DFT results

Q: What does DFT-r2SCAN give for Al5 La6 Mg1 (space group Cmmm, no. 65)?
A: The λ_dip (reflectance) is 600 nm and the reflectance R(λ_dip) is 55 %.

Q: What does r2SCAN+rVV10 give for C1 Te2 Ti2 (space group P-3m1, no. 164)?
A: The λ_dip (reflectance) is 690 nm and the reflectance R(λ_dip) is 40 %.

Task: estimate the DFT-r2SCAN result for Au1 Ga2 Pd1 (space group C2/m, no. 12).
Answer: λ_dip (reflectance) 480 nm and reflectance R(λ_dip) 49 %

Task: estimate the DFT-r2SCAN result for Ca1 Ga1 Ge1 (space group P6₃/mmc, no. 194).
Answer: λ_dip (reflectance) 420 nm and reflectance R(λ_dip) 47 %

Task: estimate the DFT-r2SCAN result for Ir5 Mo2 Pd1 (space group Amm2, no. 38).
Answer: λ_dip (reflectance) 690 nm and reflectance R(λ_dip) 61 %

Q: What does r2SCAN+rVV10 give for As1 La4 S1 Te2 (space group P2/m, no. 10)?
A: The λ_dip (reflectance) is 650 nm and the reflectance R(λ_dip) is 11 %.

Task: estimate the DFT-r2SCAN result for Hf1 Mo5 Ta4 (space group P4/mmm, no. 123).
Answer: λ_dip (reflectance) 450 nm and reflectance R(λ_dip) 47 %

Q: What does DFT-r2SCAN give for Au2 Ca1 Si1 (space group Cmcm, no. 63)?
A: The λ_dip (reflectance) is 600 nm and the reflectance R(λ_dip) is 47 %.